{"compound": "3R-MoSe2", "space_group": "R3m, no. 160", "system": "-3% (0001) biaxial strain, out-of-plane dimension fixed", "method": "GFN1-xTB (tight binding)", "remark": "doubtful: it relaxed to a cell whose proportions differ from the given one's by over 8%", "elastic strain energy [meV per atom]": 18.82, "mean in-plane stress (negative in compression) [GPa]": -5.283}
{"compound": "wurtzite GaN", "space_group": "P63mc, no. 186", "system": "-0.5% (0001) biaxial strain", "method": "GGA-PBEsol", "elastic strain energy [meV per atom]": 0.821, "mean in-plane stress (negative in compression) [GPa]": -2.187}
{"compound": "D022 TaAl3", "space_group": "I4/mmm", "system": "-1% uniaxial strain along [001]", "method": "EAM (force field)", "elastic strain energy [meV per atom]": 0.234, "uniaxial stress σ (positive in tension) [GPa]": -0.429}
{"compound": "In2Ga2As3Sb", "space_group": "Cm", "system": "-4.5% biaxial strain in the (001) plane, other dimensions held", "method": "PET-OMAD-S (machine-learned potential)", "elastic strain energy [meV per atom]": 45.55, "mean in-plane stress (negative in compression) [GPa]": -6.686}
{"compound": "K2AgGaCl6", "space_group": "Fm-3m, no. 225", "system": "-1.5% (111) biaxial strain", "method": "PET-OMAD-S (machine-learned potential)", "elastic strain energy [meV per atom]": 1.416, "mean in-plane stress (negative in compression) [GPa]": -0.585}
{"compound": "ordered Mo0.25W0.75S0.5Se1.5", "system": "two-dimensional (2D) nanosheet, in-plane ε_xx = ε_yy = +2%", "method": "GGA-PBEsol", "elastic strain energy [meV per atom]": 11.09, "average in-plane stress (tensile positive) [N/m]": 2.902}
{"compound": "fully lithiated graphite (LiC6)", "system": "-1.5% (0001) biaxial strain", "method": "PET-OMAD-S (machine-learned potential)", "elastic strain energy [meV per atom]": 12.95, "mean in-plane stress (negative in compression) [GPa]": -16.95}
{"compound": "Co2AgCu", "space_group": "R3m, no. 160", "system": "-1% (0001) biaxial strain", "method": "SevenNet-0 (machine-learned potential)", "elastic strain energy [meV per atom]": 3.077, "mean in-plane stress (negative in compression) [GPa]": -3.946}
{"compound": "ZnGeN2", "space_group": "R3m, no. 160", "system": "under uniaxial strain of -1% in the [0001] direction", "method": "GGA-PBE", "elastic strain energy [meV per atom]": 0.944, "uniaxial stress σ (positive in tension) [GPa]": -2.623}
{"compound": "Mn3Pt", "space_group": "P-4m2, no. 115", "system": "-0.75% (001) biaxial strain", "method": "SevenNet-0 (machine-learned potential)", "remark": "doubtful", "elastic strain energy [meV per atom]": 0.818, "mean in-plane stress (negative in compression) [GPa]": -1.429}
{"compound": "CdZn2Te3", "space_group": "P3m1", "system": "+2% uniaxial strain along [1-100], other dimensions held", "method": "bond-order (force field)", "elastic strain energy [meV per atom]": 2.346, "uniaxial stress σ (positive in tension) [GPa]": 1.145}
{"compound": "La4ZnAs4O", "space_group": "P-43m, no. 215", "system": "-1.5% (001) biaxial strain", "method": "GGA-PBEsol", "elastic strain energy [meV per atom]": 5.210, "mean in-plane stress (negative in compression) [GPa]": -2.316}
{"compound": "Ta3NbN4O4", "space_group": "Cm", "system": "-2% biaxial strain in the (100) plane", "method": "SevenNet-l3i5 (machine-learned potential)", "elastic strain energy [meV per atom]": 9.984, "mean in-plane stress (negative in compression) [GPa]": -5.769}
{"compound": "ordered W0.25Mo0.75S2", "space_group": "P-6m2, no. 187", "system": "-2.4% (0001) biaxial strain", "method": "TPSS", "remark": "doubtful: it includes the strain energy of another functional's geometry", "elastic strain energy [meV per atom]": -0.086}
{"compound": "ordered Sn0.6Ge0.2Si0.2", "space_group": "R3m, no. 160", "system": "-3% (0001) biaxial strain", "method": "GFN1-xTB (tight binding)", "elastic strain energy [meV per atom]": 13.74, "mean in-plane stress (negative in compression) [GPa]": -2.416}
{"compound": "SrHfCu10", "space_group": "P6/mmm", "system": "+0.75% biaxial strain in the (10-10) plane", "method": "GGA-PBEsol", "elastic strain energy [meV per atom]": 0.578}
{"compound": "Fe2CoPd3Ni2", "space_group": "Pmmm", "system": "+1.5% biaxial strain in the (100) plane", "method": "MACE-MPA-0 (machine-learned potential)", "elastic strain energy [meV per atom]": 3.500, "mean in-plane stress (negative in compression) [GPa]": 2.795}
{"compound": "Sr2RuNbO6", "space_group": "P4/mmm, no. 123", "system": "-4.5% (001) biaxial strain", "method": "MACE-MPA-0 (machine-learned potential)", "elastic strain energy [meV per atom]": 55.43, "mean in-plane stress (negative in compression) [GPa]": -16.34}
{"compound": "GeBi2STe3", "system": "sheet, +1.5% uniaxial strain in its plane, at right angles to a shortest lattice vector", "method": "DFT-LDA", "elastic strain energy [meV per atom]": 1.048, "σ_2D (uniaxial, tensile positive) [N/m]": 1.214}
{"compound": "InTe", "space_group": "P63/mmc, no. 194", "system": "under uniaxial strain of -0.8% in the [11-20] direction", "method": "DFT-LDA", "elastic strain energy [meV per atom]": 0.333, "uniaxial stress σ (positive in tension) [GPa]": -0.407}
{"compound": "Mn3FeSi4", "space_group": "R3, no. 146", "system": "under uniaxial strain of +2% in the [0001] direction", "method": "MACE-MPA-0 (machine-learned potential)", "elastic strain energy [meV per atom]": 4.022, "uniaxial stress σ (positive in tension) [GPa]": 5.574}
{"compound": "Au9InSn2", "space_group": "P2, no. 3", "system": "+3.6% (001) biaxial strain", "method": "GGA-PBEsol", "remark": "doubtful", "elastic strain energy [meV per atom]": 12.29}
{"compound": "ordered Mg2Ge0.5Si0.5O4", "space_group": "P3m1, no. 156", "system": "under uniaxial strain of -1.6% in the [0001] direction", "method": "rigid-ion Morse (force field)", "elastic strain energy [meV per atom]": 2.451, "uniaxial stress σ (positive in tension) [GPa]": -4.375}
{"compound": "CaMg2Sb2", "space_group": "P-3m1, no. 164", "system": "under uniaxial strain of -0.5% in the [11-20] direction", "method": "PET-OMAD-S+D3(BJ) (machine-learned potential)", "elastic strain energy [meV per atom]": 0.159, "uniaxial stress σ (positive in tension) [GPa]": -0.375}
{"compound": "ordered In0.6Ga0.4P0.6As0.4", "space_group": "Imm2, no. 44", "system": "-1.5% (010) biaxial strain", "method": "SevenNet-0 (machine-learned potential)", "elastic strain energy [meV per atom]": 3.489, "mean in-plane stress (negative in compression) [GPa]": -1.487}
{"compound": "ordered Hf0.25Ti0.75O2", "space_group": "Cm, no. 8", "system": "-1.2% (001) biaxial strain", "method": "PET-MAD-S 1.6+D3(BJ) (machine-learned potential)", "elastic strain energy [meV per atom]": 3.885, "mean in-plane stress (negative in compression) [GPa]": -4.195}
{"compound": "Fe2Co3Ni3", "space_group": "Pmmm, no. 47", "system": "under uniaxial strain of +2.4% in the [100] direction", "method": "PET-OMat-S (machine-learned potential)", "elastic strain energy [meV per atom]": 2.367, "uniaxial stress σ (positive in tension) [GPa]": 2.964}
{"compound": "BaYAgCuO5", "space_group": "P4mm, no. 99", "system": "+1% (001) biaxial strain", "method": "PET-OMat-S (machine-learned potential)", "elastic strain energy [meV per atom]": 2.029, "mean in-plane stress (negative in compression) [GPa]": 2.335}
{"compound": "Ag7In3", "space_group": "P3m1, no. 156", "system": "under uniaxial strain of +0.8% in the [0001] direction", "method": "PET-MAD-S 1.6 (machine-learned potential)", "elastic strain energy [meV per atom]": 0.181, "uniaxial stress σ (positive in tension) [GPa]": 0.386}
{"compound": "PbGeSi14", "space_group": "P-42m, no. 111", "system": "+2% (100) biaxial strain", "method": "PET-MAD-S 1.6 (machine-learned potential)", "elastic strain energy [meV per atom]": 7.148, "mean in-plane stress (negative in compression) [GPa]": 2.600}
{"compound": "La2Zn17", "space_group": "R-3m, no. 166", "system": "under uniaxial strain of +2.25% in the [1-100] direction", "method": "PET-OMat-S (machine-learned potential)", "elastic strain energy [meV per atom]": 2.717, "uniaxial stress σ (positive in tension) [GPa]": 2.219}
{"compound": "CaCd2ZnO4", "space_group": "Pm, no. 6", "system": "+1.2% shear, axes [010] and [001]", "method": "PET-OMat-S (machine-learned potential)", "elastic strain energy [meV per atom]": 0.147, "stress in shear [GPa]": 0.242}